Simulation summary

Task: estimate the PBEsol result for Ta2Mo3Ni (space group R-3m, no. 166).
Answer: elastic Debye temperature 332.2 K

Q: What does PBEsol give for TaNb2Ga (space group P4/mmm, no. 123)?
A: The elastic Debye temperature is 363.2 K.

Q: What does PBEsol give for Li2PbGeSe4 (space group I-42m)?
A: The elastic Debye temperature is 209.0 K.

Task: estimate the HSE06 result for SrMgPO4F (space group C2/c, no. 15).
Answer: elastic Debye temperature 506.2 K

Task: estimate the PBEsol result for Rb4RuO4 (space group C2/m, no. 12).
Answer: elastic Debye temperature 217.4 K

Task: estimate the PET-MAD-S 1.6 (machine-learned potential) result for In2Ga3BSb6 (space group Pmm2, no. 25).
Answer: elastic Debye temperature 244.2 K

Task: estimate the PBEsol result for NaLiNb2O4 (space group P-6m2) (2 + 2 superlattice).
Answer: elastic Debye temperature 659.7 K

Q: What does PBEsol give for LuFCl2 (space group C2/c)?
A: The elastic Debye temperature is 261.8 K.

Q: What does PBEsol give for CoIn2 (space group P4/mmm)?
A: The elastic Debye temperature is 311.4 K.

Q: What does PBEsol give for Nb2V2CN3 (space group P2/m, no. 10)?
A: The elastic Debye temperature is 790.1 K.

Q: What does PBEsol give for SrCl4 (space group P-1)?
A: The elastic Debye temperature is 133.1 K.

Q: What does PBEsol give for MgHgZn2Te4 (space group I-42m)?
A: The elastic Debye temperature is 182.2 K.